Within a dielectric-dependent hybrid + spin-orbit coupling, the junction between BaZrxHf1−xO3 (x = 0.75) and BaSnO3 grown on BaZr0.75Hf0.25O3(001) is found to have a hole barrier from the first layer into the second of 0.084 eV, a calculated first layer's gap of 5.263 eV and a calculated second layer's gap of 2.673 eV. the junction between BaxSr1−xTiO3 (x = 0.5) and La0.5Y0.5Al0.75Ga0.25O3 grown on NdGaO3(001) was studied in a dielectric-dependent hybrid + spin-orbit coupling, where its hole barrier from the first layer into the second equals 0.454 eV, its calculated first layer's gap equals 3.298 eV and its calculated second layer's gap equals 6.801 eV. the junction between GaAs1−xPx (x = 0.25) and Ge1−xSnx (x = 0.03125) grown on Ge(110) was studied in HSE06 + spin-orbit coupling, where its hole barrier from the first layer into the second equals -0.732 eV, its calculated first layer's gap equals 1.472 eV and its calculated second layer's gap equals 0.579 eV. the junction between Ge and GaAs grown on GaAs(110) was studied in HSE06 + spin-orbit coupling, where its hole barrier from the first layer into the second equals 0.583 eV, its calculated first layer's gap equals 0.711 eV and its calculated second layer's gap equals 1.304 eV. In the lab, the interface of Ge with GaAs shows a valence band offset of 0.56 eV (in size). Within a dielectric-dependent hybrid + spin-orbit coupling, the junction between PbSnO3 and Sr0.5Ca0.5Zr0.5Sn0.5O3 grown on PbSnO3(001) is found to have a hole barrier from the first layer into the second of 1.257 eV, a calculated first layer's gap of 3.003 eV and a calculated second layer's gap of 6.523 eV. Within HSE06 + spin-orbit coupling, the junction between In0.125Al0.875P0.4375Sb0.5625 and Zn0.8125Mg0.1875S0.3125Se0.0625Te0.625 grown on InP(110) is found to have a hole barrier from the first layer into the second of 0.559 eV, a calculated first layer's gap of 1.397 eV and a calculated second layer's gap of 2.041 eV. Within HSE06 + spin-orbit coupling, the junction between In0.0625Al0.8125Ga0.125As and MgS grown on Ge(110) is found to have a hole barrier from the first layer into the second of 2.421 eV, a calculated first layer's gap of 1.895 eV and a calculated second layer's gap of 4.534 eV. Within a dielectric-dependent hybrid + spin-orbit coupling, the junction between AgTaO3 and NaTaO3 grown on AgTaO3(001) is found to have a hole barrier from the first layer into the second of 0.814 eV, a calculated first layer's gap of 3.324 eV and a calculated second layer's gap of 4.349 eV. the junction between ZnTe and InAs grown on InAs(110) was studied in HSE06 + spin-orbit coupling, where its hole barrier from the first layer into the second equals -0.123 eV, its calculated first layer's gap equals 1.990 eV and its calculated second layer's gap equals 0.300 eV. Within HSE06 + spin-orbit coupling, the junction between Hg0.25Mg0.75S0.6875Te0.3125 and InAs0.375P0.375Sb0.25 grown on InAs(110) is found to have a hole barrier from the first layer into the second of -0.757 eV, a calculated first layer's gap of 1.661 eV and a calculated second layer's gap of 0.369 eV. the junction between ZnS1−xTex (x = 0.5625) and AlAs0.3125P0.5625Sb0.125 grown on Ge(110) was studied in HSE06 + spin-orbit coupling, where its hole barrier from the first layer into the second equals 0.082 eV, its calculated first layer's gap equals 2.045 eV and its calculated second layer's gap equals 1.739 eV. Within a dielectric-dependent hybrid + spin-orbit coupling, the junction between KNbO3 and LaGaxSc1−xO3 (x = 0.25) grown on PrScO3(001) is found to have a hole barrier from the first layer into the second of 0.240 eV, a calculated first layer's gap of 2.821 eV and a calculated second layer's gap of 6.370 eV.